DFT results

Formula & Space group & Case & Theory & Near-Fermi-level density of states (DOS, window half-width ≈ 0.2 eV) [states/eV per atom] \\
\hline
AgZnTe$_2$(1 1 0) & I$\bar{4}$2d & film thickness 6.6 Å & vdW-DF2 & 1.081 \\